Simulation summary

DFT (r2SCAN) predicts that an O atom (bonded to 1 In, 1 Ga and 1 Zn; 3.07 Å from the defect) at an O vacancy holding one H (charge -1; as H on metal; the missing O was bonded to 1 In and 3 Zn; nearest metals In at 1.4 Å, Zn at 2.2 Å, Zn at 2.4 Å, Zn at 3.0 Å and In at 3.2 Å) in non-crystalline InGaZnO4 (remark: such values missed their lab check; a learned potential made the glass; metals trap two of the electrons, and in HSE06 such forms are almost never as stable as charge +1; includes a lasting rearrangement of the glass) has a ¹⁷O C_Q of 6.01 MHz and an EFG asymmetry parameter η of 0.31.